Crystal  Case  Functional  Remark  Arrhenius activation energy of the reaction from the adsorbed state at 400 °C [eV]  log10 of the forward rate constant from the adsorbed state (s⁻¹) at 400 °C  log10 of the reaction probability at 400 °C
amorphous Al2O3 with 7.2 OH per nm²  reaction MoCl5 → MoCl4* + Cl* at a full inhibitor layer of pivalic acid (bound by tBuCOOH + OH* → C5H9O2* + H2O; 3.6 per nm²), less one molecule per cell,, 1.11 nm² cell, gas at 10 Pa  transition-state theory on rev-vdW-DF2//r2SCAN+rVV10  not checked against measurements; from a constrained structure, not a true saddle; one patch of a glass that a learned potential made; the constraint may raise the top; the slab has a lower form; with estimated vibrations  0.79  4.4  -7.9